Computed values

theta-aluminum(III) oxide, substitutional Si on the Al site (Si_Al), charge 0, spin 1/2, on the Al site with 4 O at a mean 1.77 Å, about C1 symmetry, nucleus: O with 3 Al at 1.77 to 1.85 Å, 3.22 Å from the atom with the most spin by HSE06 (remark: this charge is never the stable one) => PAW-sphere p spin population of the atom 0.016 electrons
m-hafnium(IV) oxide, Sn-Sc pair (Sn_Hf–Sc_Hf), charge 0, spin 1/2, about C1 symmetry, nucleus: O with 2 Hf at 2.14 to 2.23 Å and 1 Sc at 2.19 Å, with the most spin by HSE06 => PAW-sphere p spin population of the atom 0.658 electrons
wurtzite zinc monoxide, Li-N pair (Li_i–N_O), charge +1, spin 1/2, about Cs symmetry, nucleus: N with 4 Zn at 1.96 to 2.18 Å, part of the defect and with the most spin by HSE06 => PAW-sphere p spin population of the atom 0.480 electrons
monoclinic ZrO2 (space group P21/c), C on O's site next to Ti on Zr's site, charge -1, spin 1/2, on the O site with 4 Zr at a mean 2.21 Å, about C1 symmetry, nucleus: O with 3 Zr at 2.12 to 2.21 Å and 1 Ti at 2.32 Å, 2.57 Å from the atom with the most spin by HSE06 (remark: this charge is never the stable one) => PAW-sphere p spin population of the atom 0.046 electrons